First-principles data

Q: What does MACE-MPA-0 (machine-learned potential) give for hexagonal ferrous sulfide (FeS) (space group No. 194)?
A: The lowest optical phonon at the zone centre (negative if imaginary) is -30.03 cm⁻¹.

Q: What does MACE-MPA-0 (machine-learned potential) give for monoclinic CoRu3 (space group No. 12)?
A: The lowest optical phonon at the zone centre (negative if imaginary) is 94.98 cm⁻¹.

Task: estimate the DFT-r2SCAN result for tetragonal InGaAlBSb4 (space group No. 82).
Answer: lowest optical phonon at the zone centre (negative if imaginary) 63.99 cm⁻¹

Q: What does DFT-PBEsol give for tetragonal TiCoPtAl (space group No. 119)?
A: The lowest optical phonon at the zone centre (negative if imaginary) is 118.0 cm⁻¹.

Q: What does DFT-HSE06 give for trigonal Ti6O (space group No. 162) (+1% uniaxial strain parallel to [11-20])?
A: The lowest optical phonon at the zone centre (negative if imaginary) is 173.4 cm⁻¹.

Task: estimate the DFT-HSE06 result for orthorhombic Li5AgCu4 (space group No. 65).
Answer: lowest optical phonon at the zone centre (negative if imaginary) 54.12 cm⁻¹

Q: What does DFT-PBEsol give for hexagonal dihafnium sulfide (Hf2S) (space group No. 194) ((10-10)-plane biaxial strain: +1.2%)?
A: The lowest optical phonon at the zone centre (negative if imaginary) is 72.17 cm⁻¹.

Q: What does DFT-HSE06 give for rhombohedral cadmium sulphide (CdS) (space group No. 160) ((0001)-plane biaxial strain: +0.75%)?
A: The lowest optical phonon at the zone centre (negative if imaginary) is 31.86 cm⁻¹.